{"compound": "amorphous oxide with a metal composition of In:Ga:Zn = 3:1:1", "system": "O atom (of those within 4 Å) whose 1s level changes most at an O vacancy holding one H (charge +1)", "method": "r2SCAN", "remark": "such values missed their lab check; a learned potential made the glass; some sites include a lasting rearrangement of the glass", "mean absolute nuclear quadrupole coupling constant C_Q of oxygen-17 across 12 sites [MHz]": 3.44, "minimum magnitude of the ¹⁷O quadrupolar coupling constant C_Q over 12 sites [MHz]": 1.93, "unsigned ¹⁷O QCC (C_Q), max. over 12 sites [MHz]": 5.35, "variability (1 SD) in the magnitude of the ¹⁷O QCC (C_Q) across 12 sites [MHz]": 1.20}
{"compound": "aqueous-phase scission of the gallium–oxygen bond in Ga(OH)F(H2O)-OGa(OH)2(H2O) (a molecular model for Ga2O3) by HCl", "system": "3 additional explicit water molecules, 1 M preassociated etchant, incoming ligand binds to the metal first", "method": "ωB97M-V/SMD//B3LYP-D4", "remark": "this method missed its lab check; the metal has fewer neighbors than in many solids, so may react far more easily than its film; the metal may hold too few waters; ωB97M-V's barriers on metals are below measured ones; forms with a further bridge, which can be much lower, were left out", "Δ‡G at 25 °C (greatest increase from the reactants or any preceding local minimum) [kJ mol⁻¹]": 40.8, "log10 k (Eyring, per bond, k in s⁻¹, 25 °C, 1 M preassociated etchant)": 5.6}
{"compound": "SiO2/Si0.75Ge0.25(001) strained to Si", "system": "Si dangling bond (backed by two Si and one Ge, a centre of the Pb family) near the interface, 0.9 Å into the Si0.75Ge0.25 from interface 1, total charge 0, reaction: Si-H + H′2 → Si-H′ + HH′", "method": "HSE06", "remark": "one path at one site in one model; this method missed its lab check", "activation barrier in the forward direction [eV]": 2.52, "reverse activation energy [eV]": 2.42, "reaction energy (negative = exothermic) [eV]": 0.10}
{"compound": "aluminium nitride", "space_group": "P6_3mc, hexagonal", "system": "I2 stacking fault on (0001), ε_zz = +3% (z ∥ plane normal), enthalpy at the corresponding fixed σ_zz", "method": "PBEsol on r²SCAN geometries", "remark": "not checked against measurements", "fault energy per unit area [mJ/m²]": 130}
{"compound": "isolated neutral Ca–Ga diatomic system", "system": "lowest electronic state found, relative to the separated-atom limit", "method": "scalar-relativistic Hartree-Fock", "remark": "not checked against measurements", "interaction energy at a separation of 1.8 Å [eV]": 6.709, "interaction energy at a separation of 2 Å [eV]": 3.566, "interaction energy at a separation of 2.2 Å [eV]": 1.785, "interaction energy at a separation of 2.4 Å [eV]": 0.828, "interaction energy at a separation of 2.6 Å [eV]": 0.332}
{"compound": "3C-carborundum", "space_group": "F-43m, cubic", "system": "Y_{Si}, -1 charge state, excluding phonon scattering by free carriers", "method": "HSE06 (partly with r²SCAN force constants) + T-matrix and Boltzmann transport", "remark": "the same calculation in r2SCAN missed its lab check on dopants that give free carriers; the defect's scattering is probably a little low; may not be converged in the phonon mesh; from a small supercell, whose images affect the defect strongly", "threshold defect concentration (10% decrease in lattice thermal conductivity κ_lat, 300 K) [cm⁻³]": 1.5e+18, "threshold defect concentration (50% decrease in lattice thermal conductivity κ_lat, 300 K) [cm⁻³]": 4.5e+19}
{"compound": "2H-tungsten disulphide", "system": "Na_{W}", "method": "r²SCAN+rVV10 with HSE06 band edges", "E(0/-) - E_VBM [eV]": 0.29, "E_CBM - E(0/-) [eV]": 1.29, "E(-/2-) - E_VBM [eV]": 1.00, "E_CBM - E(-/2-) [eV]": 0.58}
{"compound": "reaction CO2* → CO* + O* on Al/Ni-terminated NiAl(110) precovered with 8.5 CO per nm²", "system": "A = 0.94 nm²", "method": "optB88-vdW//rev-vdW-DF2", "remark": "not checked against measurements; the surface itself rearranges", "reaction energy with each species adsorbed separately [eV]": -0.47}